First-principles data

Crystal & Space group & System & Functional & Single-grain lattice thermal conductivity κ_l (a axis, 100 nm grain) [W/(m·K)] & Lattice thermal conductivity along the b axis within a single 100 nm grain [W/(m·K)] & Lattice contribution to the thermal conductivity along c within one grain of size 100 nm [W/(m·K)] \\
\hline
Bi2PtFeZr2 & I-42d & at 300 kelvin & r2SCAN & 4.1 & 4.1 & 3.8 \\
PdMgBi2O6 & P2_1/c & at 600 kelvin & r2SCAN & 2.0 & 1.5 & 1.7 \\
LiBC & P6_3/mmc & at 300 kelvin & r2SCAN & 74 & 74 & 17 \\
OsLi4H6 & R-3c & at 300 kelvin & r2SCAN & 3.0 & 3.0 & 4.3 \\